Simulation summary

- α-quartz silicon dioxide [#154], complex formed by a fluorine interstitial and substitutional boron on the silicon site, charge -1, spin 1/2, about C1 symmetry, nucleus: F with 1 Si at 1.64 Å, part of the defect, 2.36 Å from the atom with the most spin: DD-PBE0 on HSE06 geometries a_iso(¹⁹F) -0.10 MHz, b(¹⁹F) in A∥ = a + 2b 7.23 MHz, net unpaired spin inside the atomic Voronoi polyhedron 0.002 electrons
- 4H-carborundum, complex formed by a silicon vacancy and substitutional fluorine on the carbon site, 4H polytype, charge -2, spin 1/2, on the hexagonal site of Si and the quasi-cubic site of C, about C1 symmetry, nucleus: F with 1 Si at 1.63 Å, part of the defect, 2.75 Å from the atom with the most spin: PBEsol on HSE06 geometries (remark: in a test radical the isotropic part was over 25% off the all-electron value) a_iso(¹⁹F) 19.3 MHz, b(¹⁹F) in A∥ = a + 2b 12.1 MHz
- m-hafnium dioxide, complex formed by substitutional fluorine on the oxygen site and substitutional carbon on the oxygen site, charge 0, spin 1/2, on the O site with 4 Hf at a mean 2.20 Å and the O site with 3 Hf at a mean 2.08 Å, about C1 symmetry, nucleus: F with 3 Hf at 2.10 to 2.34 Å, part of the defect, 2.63 Å from the atom with the most spin: HSE06 (remark: this charge is never the stable one; in a test radical the isotropic part was over 25% off the all-electron value) a_iso(¹⁹F) -7.46 MHz, b(¹⁹F) in A∥ = a + 2b 5.14 MHz
- sinoite (disilicon dinitride oxide), complex formed by a nitrogen vacancy and substitutional fluorine on the oxygen site, charge +1, spin 1/2, about C1 symmetry, nucleus: F with 1 Si at 1.66 Å, part of the defect, 3.23 Å from the atom with the most spin: HSE06 (remark: this charge is never the stable one; in a test radical the isotropic part was over 25% off the all-electron value) a_iso(¹⁹F) 120 MHz, b(¹⁹F) in A∥ = a + 2b 16.5 MHz